Simulation summary

1. Br1 Cl1 I1 O1 Ta1 (space group C2/m): r2SCAN with spin–orbit coupling valence spin splitting 0.00 meV, valence spin splitting coefficient α 0.00 eV Å, conduction spin splitting 0.00 meV, conduction spin splitting coefficient α 0.00 eV Å
2. Mo1 N1 Na3 O3 (space group Pmn2_1): r2SCAN with spin–orbit coupling valence spin splitting 0.00 meV, conduction spin splitting 0.00 meV
3. Au2 Ba1 S4 Si1 (space group I222): r2SCAN with spin–orbit coupling valence spin splitting 19 meV, valence spin splitting coefficient α 0.29 eV Å, conduction spin splitting 0.00 meV, conduction spin splitting coefficient α 0.21 eV Å
4. potassium silver cadmium sulfide (KAgCdS2) (space group P2/c): r2SCAN with spin–orbit coupling valence spin splitting 0.00 meV, valence spin splitting coefficient α 0.00 eV Å, conduction spin splitting 0.00 meV, conduction spin splitting coefficient α 0.00 eV Å
5. Ba3 Cl4 F4 Pb1 (space group P4mm): r2SCAN with spin–orbit coupling valence spin splitting 6 meV, valence spin splitting coefficient α 0.10 eV Å, conduction spin splitting 160 meV, conduction spin splitting coefficient α 0.88 eV Å
6. H1 N3 Th2 (space group P3m1): r2SCAN with spin–orbit coupling valence spin splitting 120 meV, conduction spin splitting 0.00 meV, conduction spin splitting coefficient α 0.07 eV Å
7. C11H12ClNO4 (space group P-1): r2SCAN with spin–orbit coupling valence spin splitting 0.00 meV, valence spin splitting coefficient α 0.00 eV Å, conduction spin splitting 0.00 meV, conduction spin splitting coefficient α 0.00 eV Å
8. Ag2CO3 (space group C2/c): r2SCAN with spin–orbit coupling valence spin splitting 0.00 meV, valence spin splitting coefficient α 0.00 eV Å, conduction spin splitting 0.00 meV, conduction spin splitting coefficient α 0.00 eV Å
9. GaNbO4 (space group Pnc2): r2SCAN with spin–orbit coupling valence spin splitting 7 meV, conduction spin splitting 79 meV
10. Br5 Cs2 I1 Si1 (space group I4mm): r2SCAN with spin–orbit coupling valence spin splitting 0.00 meV, conduction spin splitting 0.00 meV, conduction spin splitting coefficient α 0.08 eV Å
11. lanthanum aluminum oxide (La4Al6O15) (space group C2/c): r2SCAN with spin–orbit coupling valence spin splitting 0.00 meV, valence spin splitting coefficient α 0.00 eV Å, conduction spin splitting 0.00 meV, conduction spin splitting coefficient α 0.00 eV Å
12. Nb3TeI4Cl3 (space group P3m1): r2SCAN with spin–orbit coupling valence spin splitting 32 meV, conduction spin splitting 0.00 meV